Calculated properties

crystal & case & method & net atomic charge from Bader analysis for one Ga atom 3.3 Å from the center of the defect [e] & net atomic charge from Bader analysis for one Ga atom 3.5 Å from the center of the defect [e] & net atomic charge from Bader analysis for one Ga atom 3.6 Å from the center of the defect [e] & net atomic charge from Bader analysis for one N atom 3.6 Å from the center of the defect [e] & net atomic charge from Bader analysis for one Ga atom 3.7 Å from the center of the defect [e] & net atomic charge from Bader analysis for one Ga atom 3.8 Å from the center of the defect [e] \\
\hline
wurtzite GaN & nearest-neighbor Be$_{Ga}$–P$_{N}$ pair, in the q = +1 charge state & DFT-r2SCAN & 1.62 & 1.62 & 1.61 & -1.60 & 1.61 & 1.52 \\